Calculated properties

[r2SCAN] WC (P-6m2), WC-type structure, under a constant hydrostatic pressure of 4 GPa, in shear on (0001) along [1-100], other stresses relaxed, stress and strain counted from the hydrostatic state: shear stress (true) at 1.4% applied shear strain = 4.58 GPa, shear stress (true) at 3.5% applied shear strain = 11.4 GPa, shear stress (true) at 7% applied shear strain = 22.1 GPa, shear stress (true) at 10.5% applied shear strain = 31.2 GPa, shear stress (true) at 12.2% applied shear strain = 34.7 GPa, shear stress (true) at 14% applied shear strain = 37.1 GPa